lanthanum lutetium aluminum oxide (LaLu₃Al₄O₁₂) [Im3̄m, #229] was studied in HSE06+BSE, where its real part of the complex refractive index at 589 nm with excitonic effects equals 2.163. A nanosheet of calcium cadmium iodide (Ca₂CdI₆) [P3̄1m, #162] (N = 2 layers) was studied in HSE06+D3, where its average nearest-neighbor distance ⟨dNN⟩ equals 3.051 Å, its thickness between the outermost atoms equals 10.65 Å and its mean interlayer d-spacing equals 7.161 Å. Within rev-vdW-DF2, a neutral zinc interstitial in intermetallic La₂Pd₃Zn₆ [P31m, #157] (cell size N_atoms = 33) is found to have an electronic density of states near the Fermi level (within about 0.4 eV) of 0.472 states/eV per atom. Within PBEsol, molybdenum substituting for cobalt in Heusler TiCo₂Al [Fm3̄m, #225] (1-in-16 replacement) is found to have a substitution energy of 1.38 eV. Within HISS, a (112̄0)-oriented surface of rubidium magnesium chromium bromide (RbMgCrBr₆) [P312, #149] (13.3 Å thin film) is found to have an ionization potential (IP) of 7.98 eV. Within r2SCAN+SOC, a neutral palladium vacancy (8-fold site) in intermetallic Pd₈AuSn₆ [R3̄, #148] (30-atom simulation cell, with respect to the elemental phases) (remark: doubtful: it includes the strain energy of another functional's geometry) is found to have a formation energy of 0.98 eV. Within HISS, Re substituting for Si (site 2 of 3) in open-framework Si (Si24) [Cmcm] (1 in 36) is found to have a theoretical widest DOS gap near the Fermi level EF of 0.964 eV, a theoretical electronic gap between occupied and empty levels of 0.964 eV, a total magnetization of the cell of 1 μB and a largest atomic spin magnetic moment of 0.741 μB. Measurements on undoped Si (Si24, orthorhombic, Cmcm) find a band gap of 1.3 eV (direct, approximate value). Within PBEsol, a (0001)-oriented surface of Fe₃Si (triiron silicide) [P6₃/mmc, #194] (4.1 Å thin film) is found to have a surface energy of 2.20 J/m².